{"compound": "antiperovskite Sr3SnO", "space_group": "Pm-3m", "system": "elements: metals", "method": "r2SCAN+rVV10", "energy of the cheapest swap of two unlike atoms [eV]": 6.73}
{"compound": "osarsite (OsAsS)", "space_group": "P2_1/c, #14", "system": "elements: metals", "method": "DFT-r2SCAN", "energy of the cheapest swap of two unlike atoms [eV]": 5.79}
{"compound": "rhombohedral ordered GeTe0.25Se0.75", "space_group": "R3m, #160", "method": "r2SCAN+rVV10", "energy of the cheapest swap of two unlike atoms [eV]": 1.19}
{"compound": "rhombohedral MgIn2N2", "space_group": "R-3m, #166", "method": "DFT-r2SCAN", "energy of the cheapest swap of two unlike atoms [eV]": 1.05}
{"compound": "tetragonal La6Cu5Sb8", "space_group": "I-4, #82", "system": "elements: metals", "method": "DFT-r2SCAN", "energy of the cheapest swap of two unlike atoms [eV]": 2.42}
{"compound": "cubic Fe3Sb", "space_group": "Pm-3n, #223", "system": "elements: metals", "method": "DFT-r2SCAN", "energy of the cheapest swap of two unlike atoms [eV]": 1.73}
{"compound": "orthorhombic BaSi", "space_group": "Pnma, #62", "method": "DFT-r2SCAN", "remark": "another defect is cheaper", "energy of the cheapest swap of two unlike atoms [eV]": 4.56}
{"compound": "orthorhombic CaNiSb", "space_group": "Pnma, #62", "system": "elements: metals", "method": "DFT-r2SCAN", "remark": "another defect is cheaper", "energy of the cheapest swap of two unlike atoms [eV]": 3.32}
{"compound": "KCuHfS3", "space_group": "Cmcm", "system": "elements: metals", "method": "DFT-HSE06", "energy of the cheapest swap of two unlike atoms [eV]": 2.11}
{"compound": "orthorhombic Ca2Pt8P", "space_group": "Amm2, #38", "method": "DFT-r2SCAN", "remark": "another defect is cheaper", "energy of the cheapest swap of two unlike atoms [eV]": 3.24}
{"compound": "rhombohedral ThZnAsN", "space_group": "R-3m, #166", "system": "elements: metals", "method": "DFT-r2SCAN", "energy of the cheapest swap of two unlike atoms [eV]": 4.17}
{"compound": "trigonal Zr6Ni7Sn6", "space_group": "P3m1, #156", "method": "DFT-r2SCAN", "remark": "another defect is cheaper", "energy of the cheapest swap of two unlike atoms [eV]": 1.52}
{"compound": "trigonal Co7Ni2", "space_group": "P-31m, #162", "method": "DFT-r2SCAN", "energy of the cheapest swap of two unlike atoms [eV]": -0.04}
{"compound": "orthorhombic GeOsSe", "space_group": "Pmn2_1, #31", "system": "elements: metals", "method": "r2SCAN+rVV10", "energy of the cheapest swap of two unlike atoms [eV]": 4.90}
{"compound": "α-IrSn4", "system": "elements: metals", "method": "DFT-r2SCAN", "energy of the cheapest swap of two unlike atoms [eV]": 2.89}
{"compound": "orthorhombic TiFeSi2", "space_group": "Pbam, #55", "system": "elements: metals", "method": "DFT-r2SCAN", "energy of the cheapest swap of two unlike atoms [eV]": 1.62}
{"compound": "cubic YAl2", "space_group": "Fd-3m, #227", "system": "elements: metals", "method": "DFT-r2SCAN", "energy of the cheapest swap of two unlike atoms [eV]": 3.64}
{"compound": "tetragonal Y3NiSb3", "space_group": "P4/nmm, #129", "system": "elements: metals", "method": "DFT-r2SCAN", "energy of the cheapest swap of two unlike atoms [eV]": 5.39}
{"compound": "α-CuGaO2", "system": "elements: metals", "method": "DFT-r2SCAN", "energy of the cheapest swap of two unlike atoms [eV]": 2.96}
{"compound": "FeCo3", "space_group": "Fm-3m", "method": "DFT-r2SCAN", "energy of the cheapest swap of two unlike atoms [eV]": -0.24}
{"compound": "monoclinic AgMgIn2V3O12", "space_group": "C2/c, #15", "system": "elements: metals", "method": "DFT-PBEsol", "energy of the cheapest swap of two unlike atoms [eV]": -0.02}
{"compound": "inverse spinel MgGa2O4", "space_group": "Imma", "system": "elements: metals", "method": "DFT-r2SCAN", "energy of the cheapest swap of two unlike atoms [eV]": 0.07}
{"compound": "full-Heusler Co2FeAl", "system": "elements: metals", "method": "DFT-r2SCAN", "energy of the cheapest swap of two unlike atoms [eV]": 0.34}
{"compound": "orthorhombic YPtAl", "space_group": "Pnma, #62", "method": "DFT-r2SCAN", "energy of the cheapest swap of two unlike atoms [eV]": 1.86}
{"compound": "rhombohedral MoSi2P4", "space_group": "R3m, #160", "system": "elements: metals", "method": "DFT-r2SCAN", "energy of the cheapest swap of two unlike atoms [eV]": 6.01}
{"compound": "triclinic Mn2ScSbO6", "space_group": "P1, #1", "system": "elements: metals", "method": "r2SCAN+U", "energy of the cheapest swap of two unlike atoms [eV]": 0.01}
{"compound": "trigonal MnFe3GeTe2Br2", "space_group": "P3m1, #156", "system": "elements: metals", "method": "DFT-r2SCAN", "energy of the cheapest swap of two unlike atoms [eV]": 1.20}
{"compound": "tetragonal Y4Ga2N", "space_group": "I4/mmm, #139", "method": "DFT-r2SCAN", "energy of the cheapest swap of two unlike atoms [eV]": 3.65}
{"compound": "Ni3Sn-type LaAl3", "system": "elements: metals", "method": "DFT-PBEsol", "energy of the cheapest swap of two unlike atoms [eV]": 3.47}
{"compound": "orthorhombic LaSi", "space_group": "Cmcm, #63", "system": "elements: metals", "method": "DFT-r2SCAN", "remark": "another defect is cheaper", "energy of the cheapest swap of two unlike atoms [eV]": 3.57}
{"compound": "rhombohedral PaCo4Te", "space_group": "R3m, #160", "system": "elements: metals", "method": "DFT-r2SCAN", "energy of the cheapest swap of two unlike atoms [eV]": 0.64}
{"compound": "rhombohedral CaGa2As2", "space_group": "R-3m, #166", "system": "elements: metals", "method": "r2SCAN+rVV10", "energy of the cheapest swap of two unlike atoms [eV]": 2.50}